Computed values

formula, system, method, remark, "shift in the vacuum electrostatic potential step, Δ(V_above − V_below) [mV]", switchable 2D polarisation (half the magnitude of the change in vertical dipole per unit area) [pC/m]
SnSSe (Se-Sn-S from the bottom) on SnS2 bilayer sliding from AbC AcB to AbC BaC stacking, "sites lettered from the bottom, anions in capitals, strained to a common lattice", HSE06-D3(BJ) on r2SCAN+rVV10 geometries, not checked against measurements, -12.4, 0.055
bilayer of GaSe-type Ga2SeTe (Se-Ga-Ga-Te from the bottom) sliding from AbbA BccB to AbbA CaaC stacking, "sites lettered from the bottom, anions in capitals", HSE06-D3(BJ) on r2SCAN+rVV10 geometries, not checked against measurements, 41.9, 0.185
a bilayer of MoSSe (S-Mo-Se from the bottom) on MoSSe (Se-Mo-S from the bottom) sliding from AbA BcB to AbA CaC stacking, "at -2% biaxial strain, sites lettered from the bottom, anions in capitals", HSE06-D3(BJ) on r2SCAN+rVV10 geometries, not checked against measurements, 110.5, 0.489
an antiparallel bilayer of MgCl2 on ZrS2 sliding from AbC AcB to AbC BaC stacking, "sites lettered from the bottom, anions in capitals, strained to a common lattice", HSE06-D3(BJ) on r2SCAN+rVV10 geometries, not checked against measurements, 0.1, 0.001